DFT results

compound; space group; system; method; remark; result; measured
antipolar Pbca ZrO₂ (201) slab in vacuum (8 cation layers); -; indexed in a 10.1 × 5.3 × 5.1 Å basis, double-sided H₂O adsorption, 3 per side per 75 Å² cell; one-shot HSE06 on r2SCAN+rVV10 orbitals and geometries; the same calculation in r2SCAN+rVV10 missed its lab check; "surface energy γ (mean of both faces, relative to the crystal and free H2O at 0 K) 0.49 J m-2; adsorption energy per H₂O relative to the bare film (negative if favorable) -1.497 eV"; -
free-standing SnO₂ in the rutile structure (P42/mnm, (110) slab, thickness = 4 cation layers); -; 2×1 in-plane cell, NH takes the place of 2 of the oxygen atoms per 43 Å² of each surface; LDA on r2SCAN+rVV10 geometries; not checked against measurements; "surface energy γ (mean of both faces, relative to the crystal and free NH3 and H2O at 0 K) 1.45 J m-2; energy relative to the bulk rutile (P42/mnm) phase and free NH3 and H2O at 0 K 486.0 meV per cation; substitution energy relative to the clean slab, per O replaced by NH, with NH₃ as reactant and H₂O as by-product (negative if exothermic) 0.139 eV"; -
a free-standing (011) film of 8 cation layers cut from monoclinic (P21/c) HfO2; -; at -3% biaxial strain, bare; r2SCAN on r2SCAN+rVV10 geometries; not checked against measurements; "surface energy γ (mean of both faces, relative to the equally strained crystal) 1.73 J m-2; ΔE vs. unstrained bulk m-phase (P21/c) 558.1 meV per cation; ΔE_bulk of the parent crystal at the same strain vs. the strain-free m-phase (P21/c) 85.3 meV per cation; absolute vacuum-level difference between the two surfaces 0.00 eV"; -
free-standing (100) film of 4 cation layers cut from body-centred tetragonal (P42/mnm) AlN; -; indices based on a 5.3 × 5.3 × 3.1 Å unit cell, bare surfaces; one-shot HSE06 on r2SCAN+rVV10 orbitals and geometries; not checked against measurements; "surface energy γ (mean of both faces) 1.66 J m-2; ΔE vs. bulk WZ (P63mc) 489.9 meV per cation; energy of the crystal that it was cut from relative to the bulk wurtzite (P63mc) phase 66.6 meV per cation"; -
TiSi; Pnma; (110) surface, outer planes as cut: Ti/Si/Si/Ti at depths of 0.0/0.4/0.7/1.1 Å, axes: 6.5 × 3.6 × 5.0 Å; optB88-vdW//rev-vdW-DF2; not checked against measurements; surface energy γ 1.91 J m-2; -
free-standing (001) slab of monoclinic (P21/c) Hf₀.₅Zr₀.₅O₂ with 6 cation layers; -; interleaved Hf and Zr planes, top and bottom surfaces each with 1 NH₃ adsorbed per 27 Å² cell; PBEsol on r2SCAN+rVV10 geometries; not checked against measurements; "surface energy γ (mean of both faces, relative to the crystal and free NH3 at 0 K) 0.73 J m-2; relative energy (references: bulk monoclinic P21/c and free NH₃, 0 K) 201.5 meV per cation; E(parent bulk) − E(monoclinic P21/c bulk) 0.1 meV per cation; adsorption energy per NH₃ relative to the bare film (negative if favorable) -1.480 eV"; -
CoSi₂(223) slab; -; fluorite structure, unreconstructed, vicinal to (111), terraces terminated by a complete Si-Co-Si trilayer, most stable edge termination in PBEsol at mid-range chemical potentials, lowest-coordinated atom 5-fold Si, Si excess of 1 per period relative to bulk plus terraces; RPBE on rescaled PBEsol geometries; not checked against measurements; surface energy γ (chemical potentials midway between the pure elements' limits) 1.54 J m-2; -
c-CeO₂(110) (fluorite, Fm-3m, free-standing slab, 8 cation layers); -; bare surfaces; r2SCAN+rVV10; not checked against measurements; "surface energy γ (mean of both faces) 1.44 J m-2; energy relative to the bulk cubic (fluorite, Fm-3m) phase 466.2 meV per cation; absolute vacuum-level difference between the two surfaces 0.00 eV"; -
substrate-free film of 5 cation layers cut parallel to (101̄0) from a wurtzite-type ZnO crystal (P63mc); -; bare surfaces; r2SCAN on r2SCAN+rVV10 geometries; not checked against measurements; "surface energy γ (mean of both faces) 1.12 J m-2; ΔE vs. bulk WZ (P63mc) 234.4 meV per cation; absolute vacuum-level difference between the two surfaces 0.01 eV"; -
Co(011̄8) slab; #194; unreconstructed (0001) vicinal; LDA on rescaled PBEsol geometries; not checked against measurements; surface energy γ 3.08 J m-2; Co (phase not stated): mean surface energy = 2.282 J/m² (high temperature, printed temperature unit doubtful)
Pd₂Si(101̄1) slab; #189; outer planes as cut: Si/Pd/Pd/Pd at depths of 0.0/0.2/0.7/1.0 Å; optB88-vdW//rev-vdW-DF2; not checked against measurements; surface energy γ (at mid-range chemical potentials) 1.68 J m-2; -
freestanding (001)-oriented film of θ-phase Al₂O₃ (C2/m, 4 cation layers thick); -; indices based on a 11.8 × 2.9 × 5.6 Å unit cell, bare surfaces; PBEsol on r2SCAN+rVV10 geometries; "not checked against measurements; it may have no barrier to the lower form; only metastable"; "surface energy γ (mean of both faces) 2.29 J m-2; energy relative to the bulk α (corundum, R-3c) phase 706.1 meV per cation; absolute vacuum-level difference between the two surfaces 0.00 eV"; -